{"compound": "aluminum nitride(001) surface", "space_group": "Fm-3m, no. 225", "system": "slab thickness = 10.1 Å", "method": "LDA", "γ_surf [J/m^2]": 1.67}
{"compound": "RbZnBr3(10-10) surface", "space_group": "P63/mmc, no. 194", "system": "slab thickness = 6.4 Å", "method": "PBEsol", "γ_surf [J/m^2]": 0.09}